- gas-phase reaction CF3CHO → CF2CO + HF: PBE0-D3(BJ) (remark: not checked against measurements) 298 K enthalpy of reaction 191.7 kJ/mol, molar reaction entropy at 298 K, 1 bar 148 J/(mol K)
- clean Ru(0001), reaction RuCpEt(CO)2 → C9H9O2Ru* + H* (by C-H scission; RuCpEt(CO)2 = dicarbonyl(cyclopentadienyl)(ethyl)ruthenium) at a full inhibitor layer of (dimethylamino)trimethylsilane (bound by SiMe3(NMe2) → SiC5H14N* + ½ H2; 1.9 per nm²), at a gas pressure of 10 Pa, in a 1.57 nm² simulation cell: transition-state theory on r²SCAN+rVV10 (remark: not checked against measurements; an unconfirmed saddle; assumes that the H is carried off; the inhibitors move aside, over an unknown barrier; with estimated vibrations) log₁₀ of the net reaction rate per surface site (s⁻¹) at 150 °C, side reactions ignored -4.8, log₁₀ of the net reaction rate per surface site (s⁻¹) at 250 °C, side reactions ignored -4.5, log₁₀ of the net reaction rate per surface site (s⁻¹) at 350 °C, side reactions ignored -4.2